| crystal | symmetry | case | functional | theoretical bandgap energy [eV] |
|---|---|---|---|---|
| Hf2S5SeTa | #156 | - | LDA | 0.00 |
| AlIn2N3 | #44 | [001] axis strained uniaxially by -2.4% | HSE06@PBE | 1.64 |
| Cs2MgH2F2 | I4/mmm | - | r2SCAN | 4.28 |
| F6InScTl2 | #225 | in the unit cell of Tl2InGaF6 | PBEsol | 1.42 |